Calculated properties

We ran GGA-PBE on RuCo2Al (#225) and found that its density of states within about 0.2 eV of the Fermi energy is 0.712 states/eV per atom, its ⟨v_F⟩ is 3.202 10⁵ m/s, its spin polarization near E_F is -18.01 % and its max. atomic spin moment m_s is 1.499 μB.
When AsSbCl3I3 (#143) is calculated with MACE-MPA-0+D3(BJ) (machine-learned potential), the volume is 36.0 Å³ per atom.
We ran r2SCAN meta-GGA on AuInCr4S8 (#216) (spins ferromagnetic) and found that its net magnetic moment μ is 0.86 μB/atom.
When orthorhombic perovskite BTO (-1.5% uniaxial strain along [001]) is calculated with GGA-PBEsol, the softest optical mode frequency at q = 0 (negative if unstable) is -144.9 cm-1, the mean electronic dielectric constant ε_∞ is 6.219 and the orientationally averaged refractive index in the long-wavelength limit is 2.494. As measured, unstrained BaTiO3 (P4mm) has an electronic permittivity of 5.76 (square of refractive index). As measured, unstrained BaTiO3 (orthorhombic, Amm2) has a refractive index of 2.395 (at 589 nm, least principal value).
We ran PBE0@PBE on a 2D form of AuAlSe2 (+1.5% biaxial strain in its plane) and found that its theoretical energy band gap is 2.04 eV.
We ran GGA-PBEsol on Ba2ScNbO6 (#123) (remark: doubtful) and found that its hole effective mass m_h* harmonically averaged over directions is 1.617 m_e.
We ran HSEsol on ScBa2BiO6 (#123) (P4/mmm order with 67% unlike pairs) and found that its theoretical energy band gap is 2.03 eV.
We ran r2SCAN+D3(BJ) on Sn2SSe3 (#164) (at 1.5 GPa) and found that its theoretical energy band gap is 0.92 eV.